PBE barriers and bonds in kinetic Monte Carlo gives Pd on Pd(100), at 385 K and 0.5 ML/s a log10 of the islands per cm² of 13.02 and a seed left bare at 1 ML of 13.8 %.
r²SCAN gives thallium copper indium selenide (TlCuIn₂Se₄) in R3m a volume of 24.8 Å³/atom.